Simulation summary

rhombohedral RbKSn2O3(0001) surface (space group R-3m) by r2SCAN meta-GGA -> surface energy σ 0.25 J m⁻²
NbNiAl (space group F-43m), (331) surface, no spin by r2SCAN meta-GGA (remark: may be polar) -> surface energy σ 2.52 J m⁻²
Se3S (space group C2), (110) surface by r2SCAN+rVV10 -> surface energy σ 0.17 J m⁻²
Co4Ni5Al (space group Cmmm), (131) surface by r2SCAN meta-GGA -> surface energy σ 2.39 J m⁻²
GdCuCd7Zn7Te8Se8 (space group Cm), (11-3) surface by r2SCAN+rVV10 -> surface energy σ 0.44 J m⁻²
monoclinic NiIrGe2(1 0 2) surface (space group P2_1), nonmagnetic calculation by r2SCAN+rVV10 -> surface energy σ 1.03 J m⁻²
LiNbO3-type ZnGeO3(10-17) surface by r2SCAN meta-GGA -> surface energy σ 1.33 J m⁻²
tetragonal ZrNi3P3(1 0 9) surface (space group I4/mmm), nonmagnetic calculation by r2SCAN meta-GGA -> surface energy σ 0.97 J m⁻²